| Crystal | Symmetry | System | experiment | Method | Remark | Result |
|---|---|---|---|---|---|---|
| BiMgRb | #129 | -1.5% (110) biaxial strain | - | TPSS | - | volume per atom 36.2 Å³/atom |
| YRuAl2 | Cmcm | - | - | HSE12s | - | volume per atom 18.7 Å³/atom |
| Al₃Rh₄Ti | #139 | - | - | MACE-MPA-0 (machine-learned potential) | - | bulk elastic modulus 203 GPa |
| MgSc₂ | #63 | - | - | vdW-DF-cx | - | DOS within ~0.2 eV of EF 1.399 states/eV per atom |
| ordered Hf₀.₅Zr₀.₅Se₁.₅Te₀.₅ | #156 | -1.5% uniaxial strain parallel to [11̄00] | - | HSE06+D3(BJ) | without LO-TO splitting | top zone-centre optical mode 271 cm-1 |
| AgBC₄P₂N₂ | #35 | - | - | MS0 | doubtful: the cell and its end members may not have kept one structure | mixing enthalpy with respect to P4̄3m AgBC₄N₄ and P4̄3m AgBC₄P₄ -31.82 meV atom⁻¹ |
| Bi₄Mg₅Sr | #164 | - | - | GGA-PBEsol | - | volume per atom 29.4 Å³/atom |
| hexagonal palladium monotelluride | - | +0.5% (0001) biaxial strain | unstrained PdTe (NiAs type, P63/mmc): a = 4.14 Å; unstrained PdTe (kotulskite, nickeline type, P63/mmc): density 9.18 g/cm³ | r²SCAN | - | unit cell dimension a 4.205 Å; unit-cell parameter c 5.706 Å; volumetric mass density 8.895 g/cm³; mean nearest-neighbour distance 2.816 Å; d_min(Pd–first shell) 2.816 Å; longest Pd bond length in the first coordination shell 2.853 Å |
| NaRbO | #166 | - | - | HSE | - | volume per atom 23.2 Å³/atom |
| LaNiGa | P4/nmm | - | - | HISS | - | calculated bandgap 0.00 eV |
| PtNb₂ | #140 | with the lattice vectors of Nb₂Co | - | PBEsol+DMFT | - | largest long-lived d-shell local moment in the paramagnetic state 0.113 Bohr magnetons; max. instantaneous d moment 1.728 Bohr magnetons; quasiparticle mass enhancement 1.094 |
| OsSrRb₂O₆ | #225 | - | - | r2SCAN+D3(BJ) | - | static k value 13.3 |
| ZnLiZr₂Sc₈ | #139 | - | - | GGA-PBEsol | - | second-order elastic constant C33 90.81 GPa; second-order elastic constant C44 49.65 GPa; ν_VRH 0.260; polycrystalline longitudinal sound velocity 5.312 km s⁻¹; speed of sound (shear waves, polycrystal) 3.024 km s⁻¹; Debye temperature from elastic wave velocities 358.6 K |
| SnAuPd₃Ag | #1 | - | - | GGA-PBEsol | - | DOS within ~0.4 eV of EF 0.381 states/eV per atom; G_Hill 40.97 GPa; Young's modulus (Voigt–Reuss–Hill average) 113.4 GPa; max. Γ phonon freq. (computed cell) 186.9 cm-1; ν_VRH 0.384; polycrystalline longitudinal sound velocity 4.137 km s⁻¹ |
| NiTaP | #187 | with the lattice vectors of HfNiP | - | GGA-PBEsol | - | basal-plane ρλ 59.15 10⁻¹⁶ Ω m²; ρλ along the c-axis 60.10 10⁻¹⁶ Ω m² |
| RuNb₃ | #123 | - | - | LDA (VWN) | - | DOS within ~0.2 eV of EF 0.711 states/eV per atom; mean magnitude of the group velocity on the Fermi surface 4.365 10⁵ m/s |